Calculated properties

[r²SCAN] (0 0 1) tetragonal ordered Zr0.75Ti0.25O2 surface (I-42m), terminated by 2 O over 2 Zr, from the bulk band edges: ionisation energy = 7.96 eV